Compound & Symmetry & System & Theory & Remark & Enthalpy of formation [eV atom⁻¹] \\
\hline
ordered AgSn0.5Ge0.5SiP3 & No. 1 & P1 order with 50% unlike pairs & PET-MAD-S 1.6 (machine-learned potential) & - & -0.07 \\
ordered HfSe2.5S0.5 & No. 6 & - & r2SCAN+rVV10 & doubtful: it includes the strain energy of another functional's geometry & -1.22 \\
TiPd2NiGe2 & No. 115 & - & rMS-RPBEl & doubtful: it includes the strain energy of another functional's geometry & -0.39 \\
FeNi4 & I4/m & - & PBEsol & - & -0.04 \\